| formula | case | functional | remark | ferroelectric switching barrier [meV per 8-atom cell] |
|---|---|---|---|---|
| monolayer TiOBr2 in the NbOI2 structure | fixed-lattice homogeneous switching | r²SCAN | not checked against measurements | 115.54 |
| monolayer NbOBr2 in the NbOI2 structure | at +2% strain along the halogen-bridged axis with the other axis held, uniform polarization reversal at fixed lattice | r²SCAN | not checked against measurements | 24.49 |